[DFT-r2SCAN] AuGa5 in C2/m, #12: ΔEf = 0.00 eV per atom
[DFT-r2SCAN] Ca4MgAu in C2/c, #15: ΔEf = -0.30 eV per atom
[DFT-r2SCAN] CaRhZn2Ga in Imm2, #44: ΔEf = -0.44 eV per atom
[r2SCAN+rVV10] AmS2Cl2 in C2/m, #12: ΔEf = -1.52 eV per atom
[r2SCAN+U] CsLuFeO3 in Cmcm, #63: ΔEf = -2.37 eV per atom
[DFT-r2SCAN] Mg2PtO4 in Imma, #74: ΔEf = -2.00 eV per atom
[DFT-r2SCAN] Zr2Fe2Ga in P4/mbm, #127: ΔEf = -0.18 eV per atom
[DFT-r2SCAN] MgPtAu4 in C2/c, #15: ΔEf = -0.27 eV per atom
[DFT-r2SCAN] Ti3Ni2In3 in P-62m, #189: ΔEf = -0.33 eV per atom
[r2SCAN+rVV10] C7H4ClFO in P21/c, #14: ΔEf = -0.32 eV per atom
[DFT-r2SCAN] ordered Ge0.4375Si0.5625 in Pm, #6: ΔEf = 0.01 eV per atom
[DFT-r2SCAN] FeRh12B6 in Im-3, #204: ΔEf = -0.27 eV per atom
[r2SCAN+rVV10] Sr3Ag2Sb3 in Cmcm, #63: ΔEf = -0.85 eV per atom
[r2SCAN+rVV10] Cs2PS5 in P-1, #2: ΔEf = -0.91 eV per atom
[DFT-r2SCAN] Sr2La4Mg2RuO12 in I4/mmm, #139: ΔEf = -3.06 eV per atom
[r2SCAN+rVV10] C26H36N2O6P2 in P-1: ΔEf = -0.30 eV per atom